DFT results

Calculations on monoclinic ordered In0.75Ga0.25P0.5As0.5 (Cm, #8) (-2% (001) biaxial strain) with PBE yield a lattice constant a of 13.74 Å, a lattice constant b of 4.125 Å, a lattice constant c of 7.404 Å, a density of 5.015 g/cm³, a mean distance to the nearest neighbour of 2.514 Å and a shortest distance from Ga to its first shell of neighbours of 2.436 Å.

With r2SCAN, we obtain for monoclinic CeHf3Si4 (Pm, #6) (uniaxial [100] strain of +0.5%) a lattice constant a of 5.392 Å, a lattice constant b of 3.802 Å, a lattice constant c of 7.182 Å, a density of 8.887 g/cm³, a mean distance to the nearest neighbour of 2.614 Å and a shortest distance from Ce to its first shell of neighbours of 2.837 Å.

Calculations on Al (pressure: 12 GPa) with r2SCAN yield a lattice constant a of 3.855 Å, a density of 3.129 g/cm³, a mean distance to the nearest neighbour of 2.726 Å, a shortest distance from Al to its first shell of neighbours of 2.726 Å, a longest distance from Al to its first shell of neighbours of 2.726 Å and a change in volume of -9.759 %. When Al (Fm-3m) at ambient pressure is measured, the density is 2707 kg/m³, or 2.707 g/cm³ (293 K, 99.5% pure). When Al (fcc, Fm-3m) at ambient pressure is measured, a = 4.04 Å (298 K).

With PBEsol, we obtain for monoclinic ordered TiSi0.75Ge0.25 (P2/m, #10) a lattice constant a of 4.283 Å, a lattice constant b of 3.613 Å, a lattice constant c of 7.537 Å, a density of 4.971 g/cm³, a mean distance to the nearest neighbour of 2.598 Å and a β of the conventional cell of 93.79 °.